{"compound": "ε-InSe", "space_group": "P-6m2", "method": "r2SCAN+rVV10", "stiffness coefficient c11 [GPa]": 70.7, "stiffness coefficient c12 [GPa]": 24.7, "stiffness coefficient c13 [GPa]": 12.6, "stiffness coefficient c33 [GPa]": 32.2, "stiffness coefficient c44 [GPa]": 9.9}